| crystal | symmetry | case | method | remark | result |
|---|---|---|---|---|---|
| EtOH adsorbed on Si(100)-(2×1), with one Cl on each dimer atom | - | coverage 0.85 per nm², intact | ωB97M-V//r2SCAN+rVV10 | not checked against measurements | electronic adsorption energy ΔE_ads, exothermic negative -0.25 eV |
| the gas-phase reaction BCl2(OtBu) → BCl2 + OtBu | - | - | a collision-limit estimate on PBE0-D3(BJ) | not checked against measurements | log10 of an upper bound on the high-pressure rate constant in s⁻¹ at 200 °C -40.1; log10 of an upper bound on the high-pressure rate constant in s⁻¹ at 300 °C -29.7; log10 of an upper bound on the high-pressure rate constant in s⁻¹ at 400 °C -22.3 |
| gaseous GeCl2(py)⁻ | - | doublet, anion of: dichloro(pyridine)germanium | ωB97X-D3(BJ) | - | net Hirshfeld charge on the Ge atom 0.12 e; charge on each chlorine atom by Hirshfeld partitioning -0.33 e; Hirshfeld charge on the pyridine ligand -0.46 e; unpaired spin population on germanium from Hirshfeld analysis 0.02; Hirshfeld spin on each Cl 0.01; Hirshfeld spin population on the pyridine ligand 0.96 |
| an O vacancy with added N near the interface of amorphous Al2O3 on amorphous In3GaZn2O8 | - | 6.7 Å into the amorphous In3GaZn2O8 from interface 2 | HISS | one site in one model; includes a wider rearrangement of the stack; an unsure charge correction; the same calculation in HSE06 missed its lab check | +4/+2 trap level above the valence band edge of amorphous In3GaZn2O8 2.07 eV; +4/+1 trap level above the valence band edge of amorphous In3GaZn2O8 2.12 eV |
| a-HfO2/a-SiO2 stack | - | Hf atom (bonded to 6 O at 2.06 to 2.29 Å; 0.0 Å from the defect's centre; 2.0 Å into the amorphous HfO2 from the interface) at a regular Hf atom (as a self-trapping site) (charge -1; spin moment 1 μB; 2.0 Å into the amorphous HfO2 from the interface) in a stack | r2SCAN ΔSCF on HSE06 geometries | atoms' shifts narrowly missed their lab check; one small model of the interface; the mean of any spin-split line; includes a wider rearrangement of the stack; the frozen core made Hf's shifts 21% too large in test molecules | Hf 4f core-level shift (CLS) referenced to the same atom in the defect-free cell -1.12 eV |
| GaN | P63mc | Sn on Ga's site at the threading edge (a-type) dislocation, Burgers vector 1/3⟨11-20⟩, line along [0001], glide plane (1-100), core structure: 5/7 ring, one defect per 10.4 Å of line | DFT (r2SCAN) | - | nearest-neighbour distance of Sn in the bulk, charge state +1 2.04 Å; net charge on the tin atom from Löwdin population analysis, for the bulk defect with total charge +1 1.46 e |
| gaseous PdCp(NH2)⁻ | - | doublet, rearranged, anion of: amido(cyclopentadienyl)palladium | ωB97X-D3(BJ) | - | shortest Pd–C interatomic distance 2.239 Å; Pd–N interatomic distance 1.990 Å |
| corundum (Al2O3) | - | O_i defect, spin magnetic moments of 2 and 1 μB in charge states +2 and +1, respectively | DD-r2SCAN | the same atoms are lower as another defect; the spin is unsure; the carrier changes its orbital on the way; such barriers missed their lab check, and real ones can be far lower | activation barrier for capture of a hole at charge +1, Marcus model 0.06 eV |
| B at the Σ11 (332)[1-10] symmetric tilt grain boundary in bcc Mo | - | one solute atom per 0.93 nm² | DFT (r2SCAN) | not checked against measurements | surface binding energy of the solute relative to an interstitial site in bulk Mo, negative for binding, at the most stable site on either fracture surface -2.04 eV |
| F-43m GaAs containing 3.4×10²⁰ cm⁻³ of Ge_Ga defects (1.56% of Ga sites) | - | regularly spaced neutral dopants, constrained to the pristine r2SCAN cell, no SO coupling | TASK on r2SCAN geometries | the same calculation in HSE06 missed its lab check; the sampled k-points may miss some valleys | electron optical effective mass 0.196 mₑ; unscreened plasma frequency 1.55 eV |
| gas-phase dissociative electron attachment e⁻ + PMe2(OtBu) → PMe2 + OtBu⁻ | - | - | PBE0-D3(BJ)//ωB97X-D3(BJ) | not checked against measurements | thermochemical reaction threshold ΔE(0 K) 1.80 eV |
| α-cristobalite SiO2(101) with 4.9 F per nm² | - | ligand transfer F* + HCl → Cl* + HF, which hands Cl to a top Si atom (originally bonded to 3 O and 1 F), 1.63 nm² cell | transition-state theory on HSE06-D3(BJ)//r2SCAN+rVV10 | r2SCAN+rVV10 missed its lab check on barriers | lg(r/s⁻¹) per free surface site at 150 °C, starting from the gas at a pressure of 1 Torr -16.6; lg(r/s⁻¹) per free surface site at 250 °C, starting from the gas at a pressure of 1 Torr -12.9; lg(r/s⁻¹) per free surface site at 350 °C, starting from the gas at a pressure of 1 Torr -10.4; log10(k/s⁻¹) from the adsorbed state at 150 °C -10.2; log10(k/s⁻¹) from the adsorbed state at 250 °C -6.2; log10(k/s⁻¹) from the adsorbed state at 350 °C -3.4 |
| substitutional Ga at the Mo site 4.1 Å below the Si-terminated Mo3Si(110) surface | - | - | RPBE on rescaled rev-vdW-DF2 geometries | the same calculation in rev-vdW-DF2 missed its lab check on pure metals | formation energy of substitutional Ga at the Mo site relative to GaH3(g) − 3/2 H2(g) and Mo(s) 0.33 eV |
| amorphous In-Ga-Zn oxide (In:Ga:Zn = 1:3:2) | - | O atom (bonded to 1 In and 2 Ga; 2.35 Å from the defect) at interstitial H (charge +1; as a hydroxyl; nearest metals Zn at 2.4 Å, In at 2.4 Å, Zn at 2.5 Å, Zn at 2.7 Å and Zn at 2.7 Å) | HSE06 on r2SCAN geometries | such values missed their lab check; a learned potential made the glass | ¹⁷O quadrupolar coupling constant C_Q 5.57 MHz |
| anatase TiO2 with 2 Al for Ti and 1 O vacancy in 8 formula units | - | lowest arrangement found, (001) film at -2% biaxial strain, space group P1, the ideal anatase cell's axes a ≤ b, single domain at 0 K and fixed strain | r2SCAN+rVV10 with PBEsol's Born charges and ε∞ | this method missed its lab check; the anatase cell is partly reconstructed; functionals give different forms of the anatase cell | lowest principal static dielectric constant 20.6; second-largest eigenvalue of the total (electronic + ionic) dielectric tensor 21.1; maximum principal static relative permittivity 32.0 |
| zinc-blende GeSi | F-43m | Sn_Ge defect, ordered approximant, zero net defect charge | HSE06 (partly with r2SCAN force constants) + T-matrix and Boltzmann transport | the same calculation in r2SCAN missed its lab check; the real, disordered material conducts heat much less well | κ_L at 300 K with 1 × 10¹⁷ defects/cm³ 133 W m⁻¹ K⁻¹; lattice thermal conductivity κ_L (300 K, 1e18 defects/cm³) 131 W m⁻¹ K⁻¹; 300 K lattice thermal conductivity at a defect density of 1E19 cm-3 117 W m⁻¹ K⁻¹; lattice heat conductivity for 1 × 10²⁰ defects per cubic centimetre at 300 K 74.2 W m⁻¹ K⁻¹; lattice thermal conductivity κ_L (300 K, 1e21 defects/cm³) 32.1 W m⁻¹ K⁻¹ |
| V_O defect in amorphous In-Ga-Zn oxide, In/Ga/Zn = 2/1/1 | - | 171-atom model no. 7 | r2SCAN + transition-state theory | a learned potential made the glass; not checked against measurements; corrected for the glass's own relaxation | log D (base 10, D in cm²/s) for the +2 charge state at 100 °C -18.9; log D (base 10, D in cm²/s) for the +2 charge state at 200 °C -15.1; log D (base 10, D in cm²/s) for the +2 charge state at 300 °C -12.6; log D (base 10, D in cm²/s) for the +2 charge state at 400 °C -10.9 |
| the reaction NiCp2(g) + 2 SiH4(g) → NiSi2(s) + 2 CpH(g) + 3 H2(g) | - | - | r2SCAN+rVV10//rev-vdW-DF2 | this method missed its lab check, putting depositions too far uphill | electronic contribution to the reaction energy -1.97 eV; Gibbs free energy change at 200 °C for gaseous reactants and products each at 1 bar -2.99 eV; Gibbs free energy change at 300 °C for gaseous reactants and products each at 1 bar -3.21 eV; Gibbs free energy change at 400 °C for gaseous reactants and products each at 1 bar -3.43 eV |
| zinc-blende GaAs | - | Bi_Ga defect | DD-RSH-CAM | spin-orbit coupling matters here, and is left out | (+2/+1) level relative to the valence band maximum 0.42 eV; (+2/+1) level's depth below the conduction band minimum 1.15 eV; (+1/0) level relative to the valence band maximum 0.83 eV; (+1/0) level's depth below the conduction band minimum 0.74 eV |
| the aqueous conversion of [La(C2H4NO2)(H2O)8]²⁺ (tricapped trigonal prismatic, singlet, ligand bound by 1 carboxyl O) to [La(C2H4NO2)(H2O)7]²⁺ (dodecahedral, singlet, ligand bound by 1 carboxyl O) | - | balanced by liquid water; ligand, in any protonation state: glycinate | LC-ωPBE-D3(BJ)/SMD//B3LYP-D4 with no outer waters | not checked against measurements | Gibbs energy change under standard-state conditions at 25 °C -13.5 kJ/mol |
| aluminum- and silicon-doped Pca2_1 ZrO2 with the two dopants on 6.25% and 3.12% of the cation sites respectively and 1.56% of the O sites vacant for charge compensation | - | zero external stress, random alloy modelled by one Zr29Al2SiO63 SQS | DFT (PBEsol) | not checked against measurements; the polar phase is strongly distorted | bulk modulus (Voigt–Reuss–Hill average) 193 GPa; arithmetic mean of the Voigt and Reuss shear moduli 70 GPa |
| AlN | P6_3mc | ordered alloy with Y on 1 of 8 Al sites, wurtzite phase, neutral Al7YN8 cell with P3m1 symmetry, under uniaxial tensile stress in the [0001] direction | DFT (r2SCAN) | - | transverse strain ε_⊥ orthogonal to [2-1-10] and the load under an applied tensile strain of 13.8% -2.1 %; transverse strain ε_⊥ orthogonal to [2-1-10] and the load under an applied tensile strain of 15% -2.1 % |
| a free-standing (111) film of 5 cation layers cut from polar orthorhombic (Pca21) ZrO2 | - | polar axis c, in-plane lattice relaxed, with areas as cut, bare | r2SCAN+rVV10 | not checked against measurements; the k-mesh can miss a band edge | ionization energy at the positive polar face 5.72 eV; IE of the P⁻ face 7.29 eV; E_ea (positively polarised face) 2.85 eV; electron affinity E_vac − E_C on the side with negative bound polarization charge 4.41 eV; computed bandgap energy (counting any surface states) 2.87 eV |
| phosphosilicate glass with one P to eight Si (modelled as Si32P4O74) | - | reaction Si-O + HF → Si-F + H-O of one molecule with one Si-O bond, at one 1.63 Å bond picked for a low product, with the attacked Si bonded to 4 O, and the leaving O to 2 Si at an angle of 156° to the bond | rev-vdW-DF2 on r2SCAN+rVV10 geometries | the same calculation in r2SCAN+rVV10 missed its lab check on reaction energies; the glass is a bond-switching model | energy of the product minus that of the free molecule plus the empty glass -0.64 eV |
| gaseous B2(OH)4 | - | name: tetrahydroxydiboron | PBE0-D3(BJ)//ωB97X-D3(BJ) | - | vertical ionisation energy (VIE) 10.66 eV |
| three-N-backed Al dangling-bond trap near Si3N4 on polar-face Al0.25Ga0.75N | - | 0.7 Å into the Al0.25Ga0.75N from interface 1, the metal face, (0001), of Al0.25Ga0.75N against Si3N4, total charge 0, reaction: Al• + H2 → Al-H + H | RPBE | one path at one site in one model; the H2 is bound to the site; the released atom ends up bonded, not free; not checked against measurements | formation energy of the initial state from the neutral dangling bond and gas-phase H2 0.92 eV; transition-state energy, E_TS, with the bare neutral dangling bond and H2 in the gas phase as the energy zero 1.50 eV; final-state energy on the reaction path, measured from the unreacted neutral dangling bond and isolated H2 0.23 eV; energy of the separated products relative to the separated reactants 1.24 eV |
| TaC | Fm-3m | germanium diffusing by the vacancy mechanism, on the C sublattice, in a pair with one C vacancy | PBEsol on r2SCAN geometries | not checked against measurements; activation energies built on it missed their lab check | migration barrier in all three dimensions 3.70 eV; highest transition-state energy among the impurity hops, referenced to the ground-state impurity–vacancy complex 3.70 eV |
| Sb occupying a single Ru vacancy in CsCl-type RuSi, 2.2 Å below the mixed Ru–Si termination of the (110) surface | - | - | r2SCAN+rVV10 on rescaled rev-vdW-DF2 geometries | the same calculation in rev-vdW-DF2 missed its lab check on pure metals; metastable, as a structure with a displaced host atom lies over 1 eV lower | formation energy of substitutional Sb at the Ru site relative to SbH3(g) − 3/2 H2(g) and Ru(s) 3.59 eV; ΔE_seg (this site minus the equivalent site at 4.2 Å depth) -1.25 eV |
| (2×2) phase of fcc-site O on Ir(111) at 1/4 ML coverage | - | W atom (in C4O4W; bonded to 4 C, and to O and 2 Ir of the surface) of reacted W(CO)6 (split into C4O4W (on Ir and O) and 2 × CO (on Ir)), coverage = 0.98/nm2 | PBEsol ΔSCF on r2SCAN+rVV10 geometries | its lab check passed, but had no case like this; its calibration, in a metal, may not carry over; other products may be lower; less sure for a transition metal in a compound | binding energy of the W 4f7/2 photoemission line (zero at the Fermi level, calibrated using one measured line) 31.02 eV |
| CH3NH2(ads) → CH3(ads) + NH2(ads) on Rh(111) | - | - | RPBE//rev-vdW-DF2 | - | activation energy from the adsorbed reactant 2.19 eV; E_a,app (from the gas-phase reactant) 1.60 eV |
| bare C54-TiSi2(001) | - | MoO2Cl2 adsorbed on a full inhibitor layer of (dimethylamino)trimethylsilane (bound by SiMe3(NMe2) → SiC3H9* + C2H6N*; 1.3 per nm²), 1.57 nm² cell | r2SCAN+rVV10 | the slab has a lower form | nearest-neighbour distance from the molecule's Mo to surface Si 2.40 Å; nearest-neighbour distance from the molecule's O to surface Ti 1.85 Å; z-position of the precursor Mo relative to the top heavy atom of the undisturbed layer -1.5 Å; q_Bader of the adsorbed molecule -2.50 e |
| gas-phase dissociative electron attachment e⁻ + SnH3Me → SnH3 + CH3⁻ | - | - | PBE0-D3(BJ)//ωB97X-D3(BJ) | not checked against measurements | thermochemical reaction threshold ΔE(0 K) 2.91 eV |